Computed values

r2SCAN run on IrHf3N (#63), 193Ir Mössbauer spectrum finished: iridium isomer shift referenced to metallic iridium = 1.88 mm/s
r2SCAN run on NdIrP (I41md), 193Ir Mössbauer spectrum finished: iridium isomer shift referenced to metallic iridium = 0.60 mm/s
r2SCAN run on IrSrBa3O6 (#167), 193Ir Mössbauer spectrum finished: iridium isomer shift referenced to metallic iridium = -1.02 mm/s
r2SCAN run on half-Heusler IrZrSb, 193Ir Mössbauer spectrum finished: iridium isomer shift referenced to metallic iridium = 0.32 mm/s, electric quadrupole splitting at the iridium nucleus = 0.00 mm/s
r2SCAN run on IrAgSbO6 (#163), 193Ir Mössbauer spectrum finished: iridium isomer shift referenced to metallic iridium = 0.39 mm/s
r2SCAN run on Ir3SrGe7 (#167), 193Ir Mössbauer spectrum finished: iridium isomer shift referenced to metallic iridium = -0.29 mm/s
r2SCAN run on IrNp3Rb2O12 (#1), 193Ir Mössbauer spectrum finished: iridium isomer shift referenced to metallic iridium = -0.71 mm/s
r2SCAN run on Ir2RuCr (#123), 193Ir Mössbauer spectrum finished: iridium isomer shift referenced to metallic iridium = 1.00 mm/s
r2SCAN run on IrRhMg6 (#25), 193Ir Mössbauer spectrum finished: iridium isomer shift referenced to metallic iridium = 0.59 mm/s
r2SCAN run on In4AgIr (#140), 193Ir Mössbauer spectrum finished: iridium isomer shift referenced to metallic iridium = -0.87 mm/s
r2SCAN run on IrMgCa4 (#15), 193Ir Mössbauer spectrum finished: iridium isomer shift referenced to metallic iridium = 1.63 mm/s
r2SCAN run on Ga3Ir2Sc (#63), 193Ir Mössbauer spectrum finished: iridium isomer shift referenced to metallic iridium = 0.02 mm/s